We ran GGA-PBEsol on the band of the rock of NH2 bonded to Si (mixed with the Si-N stretch of NH bonded to Hf and Si; the lower in wavenumber of 2 such; one mode per cell) at the reacting site after the step N-H* + HfCp(NMe2)3 → N-Hf(C5H5)(NMe2)2* + HNMe2 on β-phase Si3N4 (0001) surface with areal densities of 6.0 NH2/nm² and 6.0 NH/nm² (simulation cell of 1.5 nm²) (remark: not checked against measurements; the product may have lower forms; rough, from few k-points) and found that its infrared intensity (per cell, summed over both in-plane directions) is 170 km/mol.
When the band of the bend of CH bonded to two C and Hf (mixed with the C-C stretch of CH bonded to two C and Hf; the 4th highest in wavenumber of 6 such; 4 modes per cell) at the reacting site before the step O-Hf(C5H5)2Cl* + H2O → O-Hf(C5H5)2(OH)* + HCl (earlier: HfCp2Cl2 binds at O-H and loses Cl as HCl) on low-cristobalite SiO2(101) (single-silanol coverage: 4.9 nm⁻²) (simulation cell of 1.6 nm²) is calculated with GGA-PBEsol (remark: not checked against measurements), the infrared intensity (per cell, field normal to the surface) is 5.9 km/mol.
When the band of the O-C stretch of CH3 bonded to O (one mode per cell) at the reacting site before the step OMe* → O* + CH3* (earlier: OMe is adsorbed alone) on uncovered (110) face of molybdenum (simulation cell of 1.1 nm²) is calculated with r2SCAN+rVV10 (remark: not checked against measurements), the infrared intensity (per cell, field normal to the surface) is 48 km/mol.
We ran GGA-PBEsol on the band of the antisymmetric Ge-H stretch of GeH2 bonded to Ge (mixed with the antisymmetric Ge-H stretch of GeH2 bonded to two Ge; one mode per cell) at the reacting site after the step Ge2H6(g) → Ge2H5* + H* (at the two atoms of one dimer (bare Ge and bare Ge)) on bare Si(001) slab with the (2×1) reconstruction (simulation cell of 2.4 nm²) (remark: not checked against measurements; the product may have lower forms) and found that its infrared intensity (per cell, field normal to the surface) is 29 km/mol.